crystal & space group & functional & average DOS within approximately ±0.4 eV of the Fermi level [states/eV per atom] \\
\hline
Al4Ag & I4/m, #87 & HSE06 & 0.308 \\